Heusler AlNbCo$_2$
functional: r2SCAN meta-GGA
formation energy per atom: -0.46 eV/atom